Simulation summary

Formula, Symmetry, System, Theory, Remark, Result, observed
Sr3CuPtO6, C2/c, -, r2SCAN, -, average Sr vibrational frequency ωav 146 cm^-1; average Cu vibrational frequency ωav 205 cm^-1; average Pt vibrational frequency ωav 198 cm^-1; average O vibrational frequency ωav 404 cm^-1, -
BaMgSe₃Sr, "Pnma, orthorhombic", temp. 600 K, r2SCAN+rVV10, -, lattice thermal conductivity along the a axis 0.87 W m⁻¹ K⁻¹; b-direction phonon thermal conductivity kph 1.1 W m⁻¹ K⁻¹; lattice thermal conductivity along the c axis 0.71 W m⁻¹ K⁻¹, -
BaSn₂, "P3̄m1, trigonal", conduction electrons, HSE06 + SOC, -, Seebeck coefficient at 900 K and a carrier concentration of 1e+18 cm⁻³ -2 μV/K; Seebeck coefficient at 900 K and a carrier concentration of 1e+19 cm⁻³ -10 μV/K; Seebeck coefficient at 900 K and a carrier concentration of 1e+20 cm⁻³ -89 μV/K; Seebeck coefficient at 900 K and a carrier concentration of 1e+21 cm⁻³ -105 μV/K, -
Al₂CaF₂O₈Sr₅, "Fmm2, orthorhombic", -, r2SCAN, signs depend on the cell's orientation, ionic Pockels coefficient r42 0.67 pm/V; ionic Pockels coefficient r23 0.26 pm/V; ionic Pockels coefficient r51 0.15 pm/V; ionic Pockels coefficient r33 -0.02 pm/V; ionic Pockels coefficient r13 0.04 pm/V, -
Ca₂Ge₂Sn, "P4/mbm, tetragonal", -, PBEsol + SOC, -, "temperature coefficient of resistivity at 300 K 0.35 % per K; electrical resistivity at 77 K 6.5 micro-ohm cm; 8 nm wire resistivity at 300 K along the best of three axes 46 micro-ohm cm; current-weighted carrier mean free path ℓ (300 K) 5.9 nm; τ_Drude (300 K) 8.4 fs; κe (Wiedemann–Franz, 300 K) 21 W m⁻¹ K⁻¹", -
ilmenite-type nickel(II) titanate, -, -, PBEsol+U, -, electronic part of the relative permittivity (εel) 5.96; ε0 − ε∞ 14.2; optical index n 2.44; n_max − n_min 0.193; sub-bandgap reflectance 0.175; electronic polarizability 7.47 Å³ per formula unit, -
yttrium sesquiselenide (Y₂Se₃), "Fddd, orthorhombic", -, r2SCAN+rVV10, -, ΔE_hull 0.0 meV per atom; cohesive energy 5.55 eV per atom; crystal density 4.82 g/cm3, density = 5.13 g/cm³
Au₂K₂S₄Sn, "P1̄, triclinic", hole carriers, r2SCAN + SOC, -, Seebeck coefficient at 900 K and a carrier concentration of 1e+18 cm⁻³ 676 μV/K; Seebeck coefficient at 900 K and a carrier concentration of 1e+19 cm⁻³ 478 μV/K; Seebeck coefficient at 900 K and a carrier concentration of 1e+20 cm⁻³ 282 μV/K; Seebeck coefficient at 900 K and a carrier concentration of 1e+21 cm⁻³ 100 μV/K, -
calcium chromate (CaCrO₄), "Cmcm, orthorhombic", -, HSE06, -, electronic part of the relative permittivity (εel) 3.01; optical index n 1.74; n_max − n_min 0.065; sub-bandgap reflectance 0.072; electronic polarizability 8.73 Å³ per formula unit, -
monoclinic bismuth titanate, -, -, r2SCAN, -, frequency of the highest phonon mode 863 cm^-1; highest zone-centre LO frequency 863 cm^-1; centroid of the phonon DOS 316 cm^-1; θD (from mean phonon frequency) 607 K; width of the largest phonon bandgap 0 cm^-1; zero-point energy 58.8 meV per atom, -
InCrSbO6, P42nm, at 600 K, r2SCAN+U, -, lattice thermal conductivity along the a axis 6.2 W m⁻¹ K⁻¹; b-direction phonon thermal conductivity kph 6.2 W m⁻¹ K⁻¹; lattice thermal conductivity along the c axis 6.2 W m⁻¹ K⁻¹, -
CaY2O4, Fd-3m, at 600 K, r2SCAN, -, median heat-carrier MFP 55 nm; median heat-carrier speed 3.5 km s⁻¹; median lifetime of heat-carrying phonons 15 ps, -